First-principles data

- Al₇Cu₄Co [Cmm2]: DFT-LDA theoretical band-gap energy 0.00 eV
- K5HBr4 [R-3m]: PET-MAD-S 1.6 (machine-learned potential) formation energy -1.72 eV per atom
- Zn₃Pb₂SeTe₄ [I4mm]: r²SCAN volume 28.2 A^3/atom
- BiScCa₂O₆ [R3̄]: WC (remark: doubtful: it includes the strain energy of another functional's geometry) formation energy -2.50 eV per atom
- SnNi₇ [Fm3̄m]: GAM DOS within ~0.2 eV of EF 1.415 states/eV per atom, electron spin polarization in an energy window around EF -70.04 %, maximum local spin moment 0.735 μB
- GaAlPAs [Pmm2]: DFT-LDA lowest optical phonon frequency at Γ (imaginary shown as negative) 94.70 1/cm, average high-frequency dielectric constant 10.35, polarization-averaged long-wavelength refractive index 3.217
- Al₈Ru₂Ni₃Rh₃ [P4/mmm], biaxial ε∥ = +1%, (001) plane: DFT-LDA DOS within ~0.4 eV of EF 0.351 states/eV per atom
- Mg4HgO5 [C2/m]: GGA-PBEsol harmonic mean of the directional hole effective masses 2.370 m_0